Computed values

Within r2SCAN+rVV10, Tb7PtI12 (space group R-3) is found to have an elastic constant (C15) of -1.5 GPa. ScPaGeO6 (space group P-31c) was studied in r2SCAN shifted to the HSE06 gap, where its refractive index at 589 nm (across c) equals 2.08 and its refractive index at 589 nm (along c) equals 2.06. ZrCu2 (space group Cmcm) was studied in DFT (r2SCAN), where its electrons per atom (filled shells, Zr 4d) equals 3.4, its band centre from the Fermi level (filled shells, Zr 4d) equals -2.45 eV, its electrons per atom (filled shells, Cu 3d) equals 9.7 and its band centre from the Fermi level (filled shells, Cu 3d) equals -3.63 eV. Within DFT (r2SCAN), NaNbO3 (space group Pna2_1) is found to have a distance to the next valence band of 0.00 eV. CoNiPd3 (space group P2_1/m) was studied in DFT (r2SCAN), where its mean Bader charge (Co) equals 0.46 e, its mean Bader charge (Ni) equals 0.18 e and its mean Bader charge (Pd) equals -0.21 e. Within r2SCAN + SOC, V6CoAs (space group Pm-3) is found to have a spin magnetisation of 0.26 T. Within DFT (r2SCAN), LaPtGa (space group P63/mmc) is found to have a plasma frequency of 4.24 eV, a rms Fermi velocity of 4.59 ×10⁵ m/s, a resistivity times mean free path of 13.6 ×10⁻¹⁶ Ω m², a lowest plasma frequency of 4.11 eV, a highest plasma frequency of 4.49 eV and a resistivity times mean free path along best axis of 11.6 ×10⁻¹⁶ Ω m². BaCuCoF6 (space group C2) was studied in r2SCAN+U, where its bulk over shear modulus equals 3.67, its longitudinal sound speed equals 4.35 km/s, its transverse sound speed equals 1.95 km/s, its mean sound speed equals 2.19 km/s, its Debye temperature equals 262 K and its minimum lattice thermal conductivity equals 0.74 W/(m K). Ba2RhCu (space group P6_3/mmc) was studied in r2SCAN+rVV10, where its electrons per atom (filled shells, Ba 5p) equals 6.0, its band centre from the Fermi level (filled shells, Ba 5p) equals -13.86 eV, its electrons per atom (filled shells, Rh 4d) equals 8.9, its band centre from the Fermi level (filled shells, Rh 4d) equals -1.75 eV, its electrons per atom (filled shells, Cu 3d) equals 9.8 and its band centre from the Fermi level (filled shells, Cu 3d) equals -2.80 eV. Within DFT (r2SCAN), La3PdIn12 (space group P4/mmm) is found to have an electrons per atom (filled shells, La 5d) of 2.5, a band centre from the Fermi level (filled shells, La 5d) of -2.10 eV, an electrons per atom (filled shells, La 4f) of 0.1, a band centre from the Fermi level (filled shells, La 4f) of -1.11 eV, an electrons per atom (filled shells, Pd 4d) of 9.4 and a band centre from the Fermi level (filled shells, Pd 4d) of -2.86 eV. Within DFT (r2SCAN), the 99Ru Mössbauer spectrum of TiFeRuGa (space group I-4m2) is found to have an isomer shift against Ru metal (Ru) of -0.25 mm/s, a quadrupole coupling (Ru) of 0.05 mm/s, a field gradient Vzz (Ru) of 0.68 ×10²¹ V/m² and a field gradient's asymmetry (Ru) of 0.00. Within DFT (r2SCAN), LaNiPdGa (space group P-6m2) is found to have a quadrupole coupling size (Pd) of 180 MHz, a highest NQR line (Pd) of 53.9 MHz, a field gradient Vzz (Ga) of 9.53 ×10²¹ V/m², a field gradient's asymmetry (Ga) of 0.00, a quadrupole coupling size (Ga) of 39.4 MHz and a highest NQR line (Ga) of 19.7 MHz.